Formula  System  Method  Remark  Etch product desorption energy [eV]
CoCl$_{2}$(10$\bar{1}$4) surface  reaction Co(dmae)* + Cl* → Co vacancy + CoCl(dmae)(g) (dmae = 2-dimethylaminoethoxide) at a top Co atom (originally bonded to 5 Cl), surface area of 1.49 nm² per cell  ωB97M-V//r2SCAN+rVV10  not checked against measurements; its electronic state is in doubt  3.76